First-principles data

GGA-PBEsol run on NiNaF3 in No. 221, on the lattice of NiHgF3 finished: Hill-averaged shear modulus G_H = 26.99 GPa, elastic stiffness coefficient c12 = 39.37 GPa, elastic stiffness coefficient c44 = 23.24 GPa
GGA-PBEsol run on Cu6TaNbS8 in P-42m finished: hole conductivity effective mass (directional harmonic mean) = 0.757 m₀